*Al(CH2CHCH2)(CH3) → *Al(CH3) + *CH2CHCH2 on the Al-terminated (100) facet of NiAl was studied in harmonic transition-state theory on r2SCAN+rVV10//rev-vdW-DF2 (remark: the same calculation in rev-vdW-DF2 missed its lab check on barriers), where its log10(k_1/s⁻¹), forward step, T = 200 °C equals 12.9, its log10(k_1/s⁻¹), forward step, T = 300 °C equals 12.8, its log10(k_1/s⁻¹), forward step, T = 400 °C equals 12.8 and its log10 of the site-normalized backward rate constant in s⁻¹ at unit coverages, 300 °C equals 2.3.
the loss of fluorine from Al(CH3CH(CH2)CH3)2F* to form Al(CH3CH(CH2)CH3)2* and F* on aluminum-terminated Ni2Al3(10-11) was studied in harmonic transition-state theory on optB88-vdW//rev-vdW-DF2 (remark: the same calculation in rev-vdW-DF2 missed its lab check on barriers), where its log10(k_1/s⁻¹), forward step, T = 200 °C equals 6.5, its log10(k_1/s⁻¹), forward step, T = 300 °C equals 7.6, its log10(k_1/s⁻¹), forward step, T = 400 °C equals 8.5, its log10 of the site-normalized backward rate constant in s⁻¹ at unit coverages, 300 °C equals 9.7 and its log10 of the reactive sticking coefficient at 300 °C equals 0.0.
Within harmonic transition-state theory on optB88-vdW//rev-vdW-DF2, the bond-breaking step Rh(CH2CHCH2)3* → Rh(CH2CHCH2)2(CH2CHCH)* + hydrogen adatom on rhodium (111) with a preadsorbed CH2CHCH2 density of 1.9 nm⁻² (slab cell with a surface area of 1.57 nm²) (remark: the same calculation in rev-vdW-DF2 missed its lab check on clean surfaces' barriers; the barrier may be far too high, as the path may not begin at the reactant's lowest pose; may be too fast, as any rise to the separated fragments isn't counted) is found to have a log10(k_1/s⁻¹), forward step, T = 200 °C of 3.4, a log10(k_1/s⁻¹), forward step, T = 300 °C of 5.2 and a log10(k_1/s⁻¹), forward step, T = 400 °C of 6.5.
Within harmonic transition-state theory on r2SCAN+rVV10//rev-vdW-DF2, the surface reaction SiH(CH3)3_ads → Si(CH3)3_ads + H_ads on Ru(0001) with 11.8 × 10¹⁴ cm⁻² of preadsorbed F (slab cell with a surface area of 1.02 nm²) (remark: the same calculation in rev-vdW-DF2 missed its lab check on clean surfaces' barriers; the barrier may be too high, as the path starts above the reactants' lowest state; may be too fast, as any rise to the separated fragments isn't counted) is found to have a log10(k_1/s⁻¹), forward step, T = 200 °C of 3.6, a log10(k_1/s⁻¹), forward step, T = 300 °C of 5.3 and a log10(k_1/s⁻¹), forward step, T = 400 °C of 6.4.
Within harmonic transition-state theory on rev-vdW-DF2, cleavage of SiH2I2* into SiHI2* + H* on a NbSi2(10-12) slab terminated by Si and pre-covered by 7.8 CH3 per nm² (slab cell with a surface area of 1.53 nm²) (remark: this method missed its lab check on clean surfaces' barriers; the surface itself rearranges; an adsorbed state may be short-lived; it may split as it lands; the layer rearranges into a higher form than its reference, and a lower one may exist; may include a further rebuilding of the surface) is found to have a log10(k_1/s⁻¹), forward step, T = 200 °C of 1.8, a log10(k_1/s⁻¹), forward step, T = 300 °C of 3.7 and a log10(k_1/s⁻¹), forward step, T = 400 °C of 5.0.
Within harmonic transition-state theory on r2SCAN+rVV10//rev-vdW-DF2, the reaction Mo((CH3)3CN)2(N(CH3)2)2* → Mo(CH3C(CH2)(CH3)N)((CH3)3CN)(N(CH3)2)2* + H* on Si-terminated Mo5Si3(110) (remark: the same calculation in rev-vdW-DF2 missed its lab check on barriers; the barrier may be too low, as DFT didn't follow the whole path) is found to have a log10(k_1/s⁻¹), forward step, T = 200 °C of 1.6, a log10(k_1/s⁻¹), forward step, T = 300 °C of 3.5, a log10(k_1/s⁻¹), forward step, T = 400 °C of 4.8, a log10 of the site-normalized backward rate constant in s⁻¹ at unit coverages, 300 °C of 1.0 and a log10 of the reactive sticking coefficient at 300 °C of 0.0.
the cleavage of CF2C(O)CC(CF3)O* into CF2C(O)CC(CF2)O* and F* on Al/Cu-terminated η2-CuAl(001) (setting with b shortest and a longest) was studied in harmonic transition-state theory on rev-vdW-DF2 (remark: this method missed its lab check on barriers), where its log10(k_1/s⁻¹), forward step, T = 200 °C equals 8.5, its log10(k_1/s⁻¹), forward step, T = 300 °C equals 9.3, its log10(k_1/s⁻¹), forward step, T = 400 °C equals 9.8 and its log10 of the site-normalized backward rate constant in s⁻¹ at unit coverages, 300 °C equals -2.7.
Within harmonic transition-state theory on r2SCAN+rVV10//rev-vdW-DF2, the reaction SiF3CH3* → CH3* + SiF3* on Si-terminated HfSi(210) (axes b < c < a) (remark: the same calculation in rev-vdW-DF2 missed its lab check on barriers) is found to have a log10(k_1/s⁻¹), forward step, T = 200 °C of 1.0, a log10(k_1/s⁻¹), forward step, T = 300 °C of 2.8, a log10(k_1/s⁻¹), forward step, T = 400 °C of 4.1, a log10 of the site-normalized backward rate constant in s⁻¹ at unit coverages, 300 °C of 5.9 and a log10 of the reactive sticking coefficient at 300 °C of -7.6.
Si2Cl6* → SiCl2SiCl3* + Cl* on a CoSi(100) slab (Co/Si-terminated) with a preadsorbed Cl coverage of 6.8 nm⁻² (slab cell with a surface area of 1.17 nm²) was studied in harmonic transition-state theory on optB88-vdW//rev-vdW-DF2 (remark: the same calculation in rev-vdW-DF2 missed its lab check on clean surfaces' barriers; may be too fast, as any rise to the separated fragments isn't counted), where its log10(k_1/s⁻¹), forward step, T = 200 °C equals -15.1, its log10(k_1/s⁻¹), forward step, T = 300 °C equals -10.6, its log10(k_1/s⁻¹), forward step, T = 400 °C equals -7.4 and its log10 of the probability of reaction per impinging gas molecule at 300 °C, provided the layer does not block it equals -22.1.
the reaction Ir(EtCp)(chd)* → Ir(cyclo[C(CHCH3)CHCHCHCH])(chd)* + H* on Ir(111) precovered with 5.6 CO per nm² (1.61 nm² cell, chd: 1,3-cyclohexadiene) was studied in harmonic transition-state theory on optB88-vdW//rev-vdW-DF2 (remark: the same calculation in rev-vdW-DF2 missed its lab check on clean surfaces' barriers; may be too fast, as any rise to the separated fragments isn't counted), where its log10(k_1/s⁻¹), forward step, T = 200 °C equals 4.1, its log10(k_1/s⁻¹), forward step, T = 300 °C equals 5.6 and its log10(k_1/s⁻¹), forward step, T = 400 °C equals 6.6.
Within harmonic transition-state theory on rev-vdW-DF2, the reaction Ru(dmbd)(CO)3* → Ru(dmbd)(CO)2* + CO* on Al-terminated RuAl(100) precovered with 4.3 C2H5 per nm² (1.61 nm² cell, dmbd: 2,3-dimethylbutadiene) (remark: this method missed its lab check on clean surfaces' barriers; the saddle has no imaginary mode on a rigid slab; may be too fast, as any rise to the separated fragments isn't counted) is found to have a log10(k_1/s⁻¹), forward step, T = 200 °C of -1.3, a log10(k_1/s⁻¹), forward step, T = 300 °C of 0.6, a log10(k_1/s⁻¹), forward step, T = 400 °C of 1.9 and a log10 of the probability of reaction per impinging gas molecule at 300 °C, provided the layer does not block it of -12.9.
the reaction Ni(CH2CHCH2)(Cp)* → Ni(Cp)* + CH2CHCH2* on Ni-terminated δ-Ni2Si(100) (axes b < a < c) precovered with 13.4 Si per nm² (slab cell with a surface area of 1.05 nm²) was studied in harmonic transition-state theory on RPBE//rev-vdW-DF2 (remark: the surface itself rearranges; may be too fast, as any rise to the separated fragments isn't counted), where its log10(k_1/s⁻¹), forward step, T = 200 °C equals 13.0, its log10(k_1/s⁻¹), forward step, T = 300 °C equals 13.1, its log10(k_1/s⁻¹), forward step, T = 400 °C equals 13.1 and its log10 of the reactive sticking coefficient at 300 °C equals 0.0.
Within harmonic transition-state theory on RPBE//rev-vdW-DF2, the surface reaction N2_ads → 2 N_ads at the Si/Ti-terminated (0001) surface of Ti5Si3 (remark: the program warned about an electronic state) is found to have a log10(k_1/s⁻¹), forward step, T = 200 °C of 5.6, a log10(k_1/s⁻¹), forward step, T = 300 °C of 6.9, a log10(k_1/s⁻¹), forward step, T = 400 °C of 7.9 and a log10 of the reactive sticking coefficient at 300 °C of 0.0.
Within harmonic transition-state theory on RPBE//rev-vdW-DF2, the elementary step SiF2* → SiF* + F* on the Si-terminated ZrSi2(021) surface, axes c < a < b (remark: the barrier may be too low, as DFT didn't follow the whole path) is found to have a log10(k_1/s⁻¹), forward step, T = 200 °C of 4.9, a log10(k_1/s⁻¹), forward step, T = 300 °C of 6.3, a log10(k_1/s⁻¹), forward step, T = 400 °C of 7.2, a log10 of the site-normalized backward rate constant in s⁻¹ at unit coverages, 300 °C of 5.0 and a log10 of the reactive sticking coefficient at 300 °C of 0.0.
the reaction Al(CH3)3Cl* + NiCl* → Al(CH3)2Cl* + Ni(CH3)Cl* on Ni(111) was studied in harmonic transition-state theory on optB88-vdW//rev-vdW-DF2 (remark: the same calculation in rev-vdW-DF2 missed its lab check on barriers; a bond is so stretched that an adsorbate may be little more than its pieces; the path may rise further; the path may not begin at the reactant's pose; only an estimate, as no saddle converged), where its lg(k_f/s⁻¹) at 200 °C, site-normalised, unit coverages equals 10.8, its lg(k_f/s⁻¹) at 300 °C, site-normalised, unit coverages equals 11.1 and its lg(k_f/s⁻¹) at 400 °C, site-normalised, unit coverages equals 11.3.
Within harmonic transition-state theory on RPBE//rev-vdW-DF2, the surface reaction Mo((CH3)3CN)2(N(CH3)2)2* -> Mo((CH3)3CN)2(CH3NCH2)(N(CH3)2)* + H* on CO/Mo(321) at 5.4 CO per nm² (slab cell with a surface area of 1.67 nm²) (remark: the barrier may be far too high, as the path may not begin at the reactant's lowest pose; may be too fast, as any rise to the separated fragments isn't counted; the reactant is unbound in this method, so this means little) is found to have a log10(k_1/s⁻¹), forward step, T = 200 °C of 0.6, a log10(k_1/s⁻¹), forward step, T = 300 °C of 2.6 and a log10(k_1/s⁻¹), forward step, T = 400 °C of 4.0.
AlI3* → AlI2* + I* on a RhAl(110) slab (Al/Rh-terminated) with a preadsorbed I coverage of 4.9 nm⁻² (slab cell with a surface area of 1.01 nm²) was studied in harmonic transition-state theory on r2SCAN+rVV10//rev-vdW-DF2 (remark: the same calculation in rev-vdW-DF2 missed its lab check on clean surfaces' barriers; an adsorbed state may be short-lived; the barrier may be too high, as the path starts above the reactants' lowest state; no saddle, and the path may rise further; may be too fast, as any rise to the separated fragments isn't counted), where its log10(k_1/s⁻¹), forward step, T = 200 °C equals 9.5, its log10(k_1/s⁻¹), forward step, T = 300 °C equals 10.0 and its log10(k_1/s⁻¹), forward step, T = 400 °C equals 10.4.
Within harmonic transition-state theory on optB88-vdW//rev-vdW-DF2, the reaction SiH3SiH2* → SiH3* + SiH2* on Si-terminated IrSi(011) (axes b < a < c) precovered with 10.2 F per nm² (slab cell with a surface area of 1.57 nm²) (remark: the same calculation in rev-vdW-DF2 missed its lab check on clean surfaces' barriers; the surface itself rearranges; the layer rearranges into a lower form than its reference; an adsorbed state may be short-lived; the layer has a lower arrangement that the search missed; counts from the reactant's rearranged layer; the top may be too high, as its layer is in a higher form than the reactant's; the search may have missed a lower arrangement of the layer; may include a further rebuilding of the surface; the barrier may be far too high, as the top wasn't joined to the reactant; no saddle, as the path falls straight to the products) is found to have a log10(k_1/s⁻¹), forward step, T = 200 °C of -5.4, a log10(k_1/s⁻¹), forward step, T = 300 °C of -2.4 and a log10(k_1/s⁻¹), forward step, T = 400 °C of -0.4.
Within harmonic transition-state theory on rev-vdW-DF2, dissociation of adsorbed C2H6 into 2 adsorbed CH3 on Pt(111) (remark: this method missed its lab check on barriers) is found to have a log10(k_1/s⁻¹), forward step, T = 200 °C of -11.5, a log10(k_1/s⁻¹), forward step, T = 300 °C of -7.5, a log10(k_1/s⁻¹), forward step, T = 400 °C of -4.7, a log10 of the site-normalized backward rate constant in s⁻¹ at unit coverages, 300 °C of -8.3 and a log10 of the reactive sticking coefficient at 300 °C of -19.2.
Within harmonic transition-state theory on optB88-vdW//rev-vdW-DF2, the reaction Cu(hfac)(vtms)* → Cu(vtms)* + hfac* on Al-terminated θ-CuAl2(001) precovered with 13.7 H per nm² (1.83 nm² cell, hfac: hexafluoroacetylacetonate, vtms: vinyltrimethylsilane, SiC5H12) (remark: the same calculation in rev-vdW-DF2 missed its lab check on clean surfaces' barriers; the surface itself rearranges; the layer rearranges into a higher form than its reference, and a lower one may exist; it may split as it lands; may include a further rebuilding of the surface; may be too fast, as any rise to the separated fragments isn't counted) is found to have a log10(k_1/s⁻¹), forward step, T = 200 °C of 12.5, a log10(k_1/s⁻¹), forward step, T = 300 °C of 12.5 and a log10(k_1/s⁻¹), forward step, T = 400 °C of 12.5.
the reaction Sc(Me-amd)Cp2* → Sc(CH3NC(CH3)NCH2)Cp2* + H* on Al/Sc-terminated Al3Sc(111) precovered with 3.4 C2H5 per nm² (2.03 nm² cell, Me-amd: N,N'-dimethylacetamidinate) was studied in harmonic transition-state theory on optB88-vdW//rev-vdW-DF2 (remark: the same calculation in rev-vdW-DF2 missed its lab check on clean surfaces' barriers; may be too fast, as any rise to the separated fragments isn't counted), where its log10(k_1/s⁻¹), forward step, T = 200 °C equals 0.6, its log10(k_1/s⁻¹), forward step, T = 300 °C equals 2.6, its log10(k_1/s⁻¹), forward step, T = 400 °C equals 4.1 and its log10 of the probability of reaction per impinging gas molecule at 300 °C, provided the layer does not block it equals -7.7.
Within harmonic transition-state theory on RPBE//rev-vdW-DF2, the reaction Ni(tmeda)Cl2* → NiCl2* + tmeda* on Ni/Si-terminated NiSi(111) precovered with 5.2 Cl per nm² (1.54 nm² cell, tmeda: tetramethylethylenediamine) (remark: the layer rearranges into a higher form than its reference, and a lower one may exist; the search may have missed a lower arrangement of the layer; the path may rise further; only an estimate, as no saddle converged; may be too fast, as any rise to the separated fragments isn't counted; may be bound too weakly, as this method favours another spin; the reactant is unbound in this method, so this means little) is found to have a log10(k_1/s⁻¹), forward step, T = 200 °C of 5.1, a log10(k_1/s⁻¹), forward step, T = 300 °C of 6.3 and a log10(k_1/s⁻¹), forward step, T = 400 °C of 7.2.
the reaction MoCl5* → MoCl4* + Cl* on Si-terminated Mo3Si(110) precovered with 14.8 H per nm² (1.35 nm² cell) was studied in harmonic transition-state theory on rev-vdW-DF2 (remark: this method missed its lab check on clean surfaces' barriers; the layer rearranges into a higher form than its reference, and a lower one may exist; a lower path, on which other bonds change too, may exist; may be too fast, as any rise to the separated fragments isn't counted), where its log10(k_1/s⁻¹), forward step, T = 200 °C equals 8.9, its log10(k_1/s⁻¹), forward step, T = 300 °C equals 9.6 and its log10(k_1/s⁻¹), forward step, T = 400 °C equals 10.1.
Within harmonic transition-state theory on r2SCAN+rVV10//rev-vdW-DF2, the reaction Hf(NH2)CpCl* → Hf(NH2)(Cp)* + Cl* on Hf/N-terminated HfN(100) (remark: the same calculation in rev-vdW-DF2 missed its lab check on barriers) is found to have a log10(k_1/s⁻¹), forward step, T = 200 °C of 8.0, a log10(k_1/s⁻¹), forward step, T = 300 °C of 8.8, a log10(k_1/s⁻¹), forward step, T = 400 °C of 9.3 and a log10 of the site-normalized backward rate constant in s⁻¹ at unit coverages, 300 °C of 8.4.
the reaction AlH(CH3)2* → AlH(CH3)* + CH3* on Al/Co-terminated CoAl(110) precovered with 6.6 CH3 per nm² (0.91 nm² cell) was studied in harmonic transition-state theory on optB88-vdW//rev-vdW-DF2 (remark: the same calculation in rev-vdW-DF2 missed its lab check on clean surfaces' barriers; the layer rearranges into a higher form than its reference, and a lower one may exist; the saddle has no imaginary mode on a rigid slab), where its log10(k_1/s⁻¹), forward step, T = 200 °C equals -1.0, its log10(k_1/s⁻¹), forward step, T = 300 °C equals 1.2, its log10(k_1/s⁻¹), forward step, T = 400 °C equals 2.9 and its log10 of the site-normalized backward rate constant in s⁻¹ at unit coverages, 300 °C equals 4.0.
the reaction Co(iPr-amd)2* + O* → Co(CH3CH(CH2)NC(CH3)NCH(CH3)CH3)(iPr-amd)* + OH* on Co(0001) (iPr-amd: N,N'-diisopropylacetamidinate) was studied in harmonic transition-state theory on optB88-vdW//rev-vdW-DF2 (remark: the same calculation in rev-vdW-DF2 missed its lab check on barriers), where its lg(k_f/s⁻¹) at 200 °C, site-normalised, unit coverages equals 1.6, its lg(k_f/s⁻¹) at 300 °C, site-normalised, unit coverages equals 3.5, its lg(k_f/s⁻¹) at 400 °C, site-normalised, unit coverages equals 4.9 and its log10 of the site-normalized backward rate constant in s⁻¹ at unit coverages, 300 °C equals 4.0.
Within harmonic transition-state theory on r2SCAN+rVV10//rev-vdW-DF2, bond scission in Si3H8* giving SiH3SiH2* and SiH3* on the Si-terminated (10-12) facet of TaSi2 bearing 11.8 Si adatoms per nm² (slab cell with a surface area of 1.53 nm²) (remark: the same calculation in rev-vdW-DF2 missed its lab check on clean surfaces' barriers) is found to have a log10(k_1/s⁻¹), forward step, T = 200 °C of 1.3, a log10(k_1/s⁻¹), forward step, T = 300 °C of 3.1, a log10(k_1/s⁻¹), forward step, T = 400 °C of 4.4, a log10 of the site-normalized backward rate constant in s⁻¹ at unit coverages, 300 °C of -11.5 and a log10 of the reactive sticking coefficient at 300 °C of -8.5.
the reaction cyclo[CH(SiCl3)CHCHCHCH]* → cyclo[CH(SiCl2)CHCHCHCH]* + Cl* on Si/Ti-terminated C54-TiSi2(131) (axes a < b < c) was studied in harmonic transition-state theory on rev-vdW-DF2 (remark: this method missed its lab check on barriers), where its log10(k_1/s⁻¹), forward step, T = 200 °C equals 7.0, its log10(k_1/s⁻¹), forward step, T = 300 °C equals 7.9, its log10(k_1/s⁻¹), forward step, T = 400 °C equals 8.6, its log10 of the site-normalized backward rate constant in s⁻¹ at unit coverages, 300 °C equals -10.9 and its log10 of the reactive sticking coefficient at 300 °C equals 0.0.
CHCN* → CH* + CN* on Co/Si-terminated CoSi2(110) was studied in harmonic transition-state theory on optB88-vdW//rev-vdW-DF2 (remark: the same calculation in rev-vdW-DF2 missed its lab check on barriers; the barrier may be too low, as DFT didn't follow the whole path), where its log10(k_1/s⁻¹), forward step, T = 200 °C equals 0.7, its log10(k_1/s⁻¹), forward step, T = 300 °C equals 2.8, its log10(k_1/s⁻¹), forward step, T = 400 °C equals 4.3 and its log10 of the site-normalized backward rate constant in s⁻¹ at unit coverages, 300 °C equals 5.2.
the reaction Al(CH3)2Cl* → Al(CH3)2* + Cl* on Al-terminated γ-TiAl(110) precovered with 7.3 Br per nm² (slab cell with a surface area of 1.37 nm²) was studied in harmonic transition-state theory on r2SCAN+rVV10//rev-vdW-DF2 (remark: the same calculation in rev-vdW-DF2 missed its lab check on clean surfaces' barriers; the surface itself rearranges; the layer has a lower arrangement that the search missed; may include a further rebuilding of the surface; the slab's lower magnetic state isn't used; may be too fast, as any rise to the separated fragments isn't counted), where its log10(k_1/s⁻¹), forward step, T = 200 °C equals 6.0, its log10(k_1/s⁻¹), forward step, T = 300 °C equals 7.1 and its log10(k_1/s⁻¹), forward step, T = 400 °C equals 7.8.
Within harmonic transition-state theory on r2SCAN+rVV10//rev-vdW-DF2, the reaction WCl3* → WCl2* + Cl* on W(110) (remark: the same calculation in rev-vdW-DF2 missed its lab check on barriers; the saddle is mainly another motion than the bond's breaking) is found to have a log10(k_1/s⁻¹), forward step, T = 200 °C of 8.3, a log10(k_1/s⁻¹), forward step, T = 300 °C of 9.1 and a log10 of the site-normalized backward rate constant in s⁻¹ at unit coverages, 300 °C of 0.5.
Within harmonic transition-state theory on rev-vdW-DF2, the surface step WOCl4* + H* → WOCl3* + HCl* on the Si-terminated (112) surface of tetragonal WSi2 with 7.2 pre-adsorbed H per nm² (slab cell with a surface area of 1.24 nm²) (remark: this method missed its lab check on clean surfaces' barriers; the layer rearranges into a higher form than its reference, and a lower one may exist; the barrier may be too high, as the path starts above the reactants' lowest state; the barrier may be too low, as DFT didn't follow the whole path; DFT didn't follow the whole path; may be too fast, as any rise to the separated fragments isn't counted; further bonds break past the saddle) is found to have a lg(k_f/s⁻¹) at 200 °C, site-normalised, unit coverages of -7.4, a lg(k_f/s⁻¹) at 300 °C, site-normalised, unit coverages of -3.7 and a lg(k_f/s⁻¹) at 400 °C, site-normalised, unit coverages of -1.2.